DFT-LDA gives monoclinic Cd1 Hg2 S1 Te3 Zn1 [#8] (remark: doubtful: it includes the strain energy of another functional's geometry) an energy of mixing ΔE_mix (reference states: CdHg2ZnTe4 and CdHg2ZnS4, both in space group Cm) of 25.32 meV/atom.